Crystal  Space group  Method  Result
Hf4TiPd  P4/mmm  r²SCAN  mean Bader basin volume V_Bader of Hf 20.0 Å³; mean Bader basin volume V_Bader of Ti 17.6 Å³; mean Bader basin volume V_Bader of Pd 22.2 Å³
orthorhombic potassium palladium telluride (K2Pd3Te4)  No. 69  r²SCAN+rVV10  mean Bader basin volume V_Bader of K 23.0 Å³; mean Bader basin volume V_Bader of Pd 23.0 Å³; mean Bader basin volume V_Bader of Te 36.8 Å³
hexagonal C9H14AgN5S3  No. 176  r²SCAN+rVV10  mean Bader basin volume V_Bader of Ag 19.6 Å³; mean Bader basin volume V_Bader of C 8.6 Å³; mean Bader basin volume V_Bader of N 14.6 Å³; mean Bader basin volume V_Bader of H 4.7 Å³; mean Bader basin volume V_Bader of S 25.4 Å³
Ba3CuPtO6  C2/c  r²SCAN+U  mean Bader basin volume V_Bader of Ba 22.9 Å³; mean Bader basin volume V_Bader of Cu 12.0 Å³; mean Bader basin volume V_Bader of Pt 12.3 Å³; mean Bader basin volume V_Bader of O 13.3 Å³
Ba8Rh2Au  C2/m  r²SCAN+rVV10  mean Bader basin volume V_Bader of Ba 48.7 Å³; mean Bader basin volume V_Bader of Rh 41.2 Å³; mean Bader basin volume V_Bader of Au 48.9 Å³
CsZnScS3  Cmcm  r²SCAN+rVV10  mean Bader basin volume V_Bader of Cs 35.2 Å³; mean Bader basin volume V_Bader of Zn 12.3 Å³; mean Bader basin volume V_Bader of Sc 10.2 Å³; mean Bader basin volume V_Bader of S 29.9 Å³
MgCd3Br8  R-3m  r²SCAN+rVV10  mean Bader basin volume V_Bader of Mg 6.0 Å³; mean Bader basin volume V_Bader of Cd 16.8 Å³; mean Bader basin volume V_Bader of Br 35.2 Å³
Cs11Tl6Cl29  C2/m  r²SCAN+rVV10  mean Bader basin volume V_Bader of Cs 37.2 Å³; mean Bader basin volume V_Bader of Tl 17.8 Å³; mean Bader basin volume V_Bader of Cl 31.7 Å³